Simulation summary

Q: What does rVV10 give for a V_Ta⁰ center (4-fold site) in MoTaS₃Te (Pm, no. 6) (simulation box of 24 atoms)?
A: The electronic density of states near the Fermi level (within about 0.4 eV) is 0.273 states/eV per atom.

Task: estimate the DFT (PBEsol) result for Ca₉Te₂SeC₉ (P6̄2m, no. 189).
Answer: hole effective mass (harmonic mean over directions) 0.437 m_0, Hill shear modulus 26.00 GPa, Hill-averaged Young's modulus 68.04 GPa, frequency of the highest optical mode at Γ in the computed cell 1712 cm-1, median optical excitation energy 4.514 eV and energy of mixing ΔE_mix (reference states: Ca₃SeC₃ and Ca₃TeC₃, both in space group P6̄m2) 2.643 meV per atom

Task: estimate the DFT (PBEsol) result for Hf substituting for Ca (site 1 of 3) in Ca5Y3S8 (R-3m) (1 in 10).
Answer: electronic density of states near the Fermi level (within about 0.4 eV) 0.334 states/eV per atom

Task: estimate the BEEF-vdW result for a Sn_Bi center (site 2 of 2) in Bi₂SbSe₃ (P3̄m1, no. 164) (substitution level 1/12).
Answer: ΔE_sub 0.01 eV